Computed values

## AgCuZn2 [I-4m2, tetragonal]
PET-OMat-S (machine-learned potential) results
bulk modulus: 99 GPa